Simulation summary

DFT (LDA) predicts that a substitutional S impurity at the N site in Zr$_{4}$N in Pm$\bar{3}$m (1 in 8) has a density of states within about 0.4 eV of the Fermi level of 0.864 states/eV per atom.